Simulation summary

[PET-OMat-S (machine-learned potential)] MAX-phase GaMo₂C, uniaxial strain ∥ [11̄00]: +2%, transverse dimensions constant: lowest optical phonon at the zone centre (negative if imaginary) = 71.14 cm⁻¹
[r2SCAN+D3(BJ)] ε-InSe in P-6m2, -1% uniaxial strain along [0001]: lowest optical phonon at the zone centre (negative if imaginary) = 19.22 cm⁻¹